At the r2SCAN level, diffusion of the pair of substitutional Sb and a vacancy on Si sites along the (211) twin boundary in C11b WSi2 (remark: not checked against measurements) shows a defect segregation energy with respect to bulk WSi2 (negative = bound) of -1.47 eV.